Q: What does r2SCAN+D3(BJ) give for Mo2W2ReS9Te in Cm, no. 8?
A: The formation energy per atom is -0.8 eV/atom.

Task: estimate the BEEF-vdW result for Ti2Ga3 in P4/m, no. 83 (remark: doubtful: it includes the strain energy of another functional's geometry).
Answer: formation energy per atom -0.4 eV/atom